Computed values

r²SCAN on r²SCAN+rVV10 geometries gives intact adsorbed Si(OEt)4 on amorphous SiO₂ surface with OH at an areal density of 4.1 nm⁻² (at a coverage of 0.69/nm²) (remark: one small patch, and a learned potential made the glass; the surface is metastable, as it has a lower form) a shift of the vacuum level by the adsorbate (relative to the adsorbate-free surface) of -0.52 eV.